Calculated properties

PBE0-D3(BJ)/SMD//B3LYP-D4 run on the aqueous cleavage of the Sn-O bond of Sn(OH)2F-OSn(OH)3 (a cluster model of SnO2) by F⁻, 3 further explicit waters, etchant at 1 mol/L, a path on which the metal first binds the new group (remark: this method missed its lab check; the metal has fewer neighbors than in many solids, so may react far more easily than its film; the metal may hold too few waters; ωB97M-V's barriers on metals are below measured ones; forms with a further bridge, which can be much lower, were left out) finished: Gibbs free energy of activation ΔG‡ at 25 °C for the greatest climb from the reactants or any previously reached minimum = 50.5 kJ mol⁻¹, log10(k_Eyring/s⁻¹) per bond at 25 °C with 1 mol/L etchant = 3.9
r2SCAN ΔSCF on r2SCAN+rVV10 geometries run on clean Cu(111), Ta atom (bonded to 5 Cl, and to 2 Cu of the surface) of intact adsorbed TaCl5, at a coverage of 1.14/nm² (remark: its lab check passed, but had no case like this; its calibration, in a metal, may not carry over; less sure for a transition metal in a compound) finished: Ta 4f7/2 binding energy (referenced to the Fermi level, calibrated to one measured line) = 24.69 eV
ωB97M-V//ωB97X-D3(BJ) run on cleavage of the C(OH)–OH bond in gas-phase C(OH)₂ (remark: not checked against measurements) finished: bond dissociation energy (BDE) at 0 K = 4.71 eV
HSE06 on r2SCAN geometries run on amorphous InZnO_x (In/Zn = 1/5), Zn atom (bonded to 4 O; 3.88 Å from the defect) at an O vacancy (charge 0; the missing O was bonded to 1 In and 3 Zn; nearest metals Zn at 1.7 Å, Zn at 1.8 Å, Zn at 2.1 Å, In at 2.2 Å and Zn at 2.9 Å) (remark: such values missed their lab check; a learned potential made the glass; it may ionize in a larger cell) finished: C_Q (e²qQ/h) of ⁶⁷Zn = 26.2 MHz
r2SCAN + T-matrix and Boltzmann transport run on alpha-Al₂O₃, Ni on the Al site, BTE-RTA, T = 300 K, q = +1, n_def = 1e20 cm⁻³, carrier-phonon scattering not included (remark: this method missed its lab check on dopants that give free carriers; the defect's scattering is probably a little low) finished: ν at 50% cumulative κL = 4.7 THz, Λph at 50% cumulative κph = 57 nm
r²SCAN run on S diffusion along the Σ5(310)[001] STGB in fcc Ag (remark: this method missed its lab check) finished: vacancy-mediated migration barrier of substitutional S on Ag sites along [001], as an S–vacancy pair = 0.39 eV, vacancy-mediated migration barrier of substitutional S on Ag sites along [13̄0], as an S–vacancy pair = 0.50 eV, S interstitial(cy) migration barrier along [001] = 0.26 eV
r²SCAN run on amorphous In-Ga-Zn-O (In:Ga:Zn = 4:2:3), O atom (bonded to 1 In, 1 Ga and 2 Zn; 3.14 Å from the defect) at an O vacancy (charge 0; the missing O was bonded to 2 In and 2 Ga; nearest metals Ga at 1.5 Å, Ga at 1.9 Å, In at 2.4 Å, In at 2.5 Å and Zn at 3.5 Å) (remark: not checked against measurements; a learned potential made the glass; it may ionize in a larger cell; with the core hole its sign may differ) finished: O 1s BE shift (initial state only) vs. mean O BE of the defect-free film = 0.31 eV, ΔEB(O 1s, initial state) with respect to the same site in the defect-free cell = -0.15 eV
scalar-relativistic LDA run on free pair of neutral zirconium and tantalum atoms, lowest state found, E(AB) − E(A) − E(B) (remark: not checked against measurements; lacks spin-orbit coupling, which matters here) finished: interaction energy ΔE_int at 1.1 Å = 129.1 eV, interaction energy ΔE_int at 1.2 Å = 78.55 eV, interaction energy ΔE_int at 1.3 Å = 46.63 eV, interaction energy ΔE_int at 1.4 Å = 26.26 eV, interaction energy ΔE_int at 1.5 Å = 13.41 eV, interaction energy ΔE_int at 1.6 Å = 5.472 eV